## monoclinic HfTiSi₂Ge₂ in P2, #3
r²SCAN results
Hf–neighbour distance averaged over the 10 closest atoms: 2.794 Å

## trigonal CdHgZnSe₃(112̄0) slab in P3m1, #156, 4.2 Å film
GGA-PBEsol results
E_surf: 0.23 J m-2

## trigonal InGa₃Se₃S in P3m1, #156, neutral V_Se (site 3 of 3), 32-atom cell
HSE06@PBE results
calculated largest energy gap near the Fermi level: 0.705 eV
calculated electronic gap between occupied and empty levels: 0.705 eV

## hcp metallic lithium
GGA-PBE results
lattice constant a: 3.042 Å
D_calc: 0.573 g/cm³
nearest-neighbor distance averaged over all atoms: 3.042 Å
Li–neighbour distance averaged over the 12 closest atoms: 3.053 Å
experiment: a = 3.111 Å (hexagonal), density 0.544 g/cm³ (hcp, 78 K, X-ray diffraction)

## Ge3Si in R3m, Ga substituting for Ge (next to 1 Ge and 3 Si), 1 in 21
DFT-LDA results
remark: doubtful
energy of substitution: 0.40 eV

## monoclinic MgZn₃SSeTe₂ in Pm, #6
GGA-PBEsol results
Mg–neighbour distance averaged over the 4 closest atoms: 2.608 Å
Zn–neighbour distance averaged over the 4 closest atoms: 2.525 Å

## monoclinic NiPtAs₄ in P2₁/c, #14, P_As (next to 1 As, 2 Ni and 1 Pt), 1 in 16
GGA-PBEsol results
energy of substitution: -0.10 eV

## orthorhombic LiC(010) slab in Immm, #71, 21.7 Å film
HSE06@PBE results
ionization potential: 7.18 eV

## triclinic TiGeSi₂N₄O₂ in P1, #1
SevenNet-l3i5 (machine-learned potential) results
K0: 93 GPa

## monoclinic Hf₂CuAl₃ in Cm, #8
GGA-PBEsol results
lattice constant a: 9.707 Å
b: 4.290 Å
unit-cell edge length c: 6.217 Å
D_calc: 8.345 g/cm³
nearest-neighbor distance averaged over all atoms: 2.592 Å
angle β between the conventional lattice vectors a and c: 129.6 degrees

## CuPt-type Ga₂AsSb, neutral Sbᵢ, 28-atom cell
GGA-PBE results
electronic density of states near the Fermi level (within about 0.4 eV): 0.126 states/eV per atom

## monoclinic BiSb₃Te₆ in Cm, #8, neutral V_Te (site 4 of 6), 30-atom cell, from the pure elements
DFT-LDA results
E_form: 1.21 eV